Sr5O4 (space group I4/m, no. 87) by r2SCAN meta-GGA -> V/N 20.2 Å^3/atom
Tb2Ge2O7 (space group C2/m, no. 12) by r2SCAN meta-GGA -> density ρ 6.10 g/cm³, decomposition energy (negative if stable) 21 meV per atom
Hg2SnSiP4 (space group I-4, no. 82) by HSE06 with spin-orbit coupling -> minimum direct gap minus fundamental gap from HSE06 with spin-orbit coupling 0.00 eV, HSE06 band gap reduction due to spin-orbit coupling 0.01 eV
Cs2TeBrClF4 (space group P-1, no. 2) by r2SCAN meta-GGA -> net magnetization 0.00 μB per atom
NiV2O6 (space group C2/c, no. 15) by r²SCAN+U+rVV10 -> net magnetization 0.00 μB per atom
K5CuSb2 (10-11) (space group R-3m, no. 166) by r²SCAN+rVV10 -> semilocal ionisation potential IP = E_vac − E_V 2.08 eV, electron affinity E_ea calculated with a semilocal XC functional 0.75 eV
SbSe (space group R-3m, no. 166) by r²SCAN+D4 -> V/N 27.1 Å^3/atom
YGaTe (space group P-3m1) by r²SCAN+rVV10 -> density ρ 5.56 g/cm³, cohesive energy of the solid 4.30 eV/atom, electronic density of states at the Fermi level N(E_F) 0.242 per eV per atom
Pd5Cu2Ga (312) (space group P4/mmm, no. 123) by r2SCAN meta-GGA -> E_vac − E_F 4.69 eV
MgNbAl2 (space group P4/mmm, no. 123) by DFT (PBEsol) -> density ρ 4.29 g/cm³, decomposition energy (negative if stable) 149 meV per atom, electronic density of states at the Fermi level N(E_F) 0.47 per eV per atom
MoGe2 (space group P6222) by r2SCAN meta-GGA -> B_0 177 GPa
Li14MnN5 (space group Cmmm, no. 65) by r2SCAN meta-GGA -> enthalpy of formation -0.44 eV/atom
In4ZrSe6 (space group P-3m1, no. 164) by r²SCAN+rVV10 -> net magnetization 0.00 μB per atom
NaTaW3O12 (space group C2, no. 5) by HSE06 hybrid DFT -> density ρ 6.47 g/cm³, decomposition energy (negative if stable) 19 meV per atom
CdIn2Se2S2 (space group F-43m, no. 216) by r2SCAN meta-GGA -> computed smallest direct gap 1.27 eV
MgAs2 (space group I4122) by r2SCAN meta-GGA -> enthalpy of formation -0.42 eV/atom